formula & system & method & remark & theoretical change in E$_{g}$ with doping (host-like valence edge to host-like conduction edge) [eV] \\
\hline
Al-doped Si (Fd-3m, 3.9×10²⁰ cm⁻³, 0.781 at.% substitutional Al) & periodic dopants in the neutral charge state, lattice vectors of the r2SCAN-relaxed undoped host, spin-orbit effects omitted & HSE06 on r2SCAN geometries & this method missed its lab check & -0.074 \\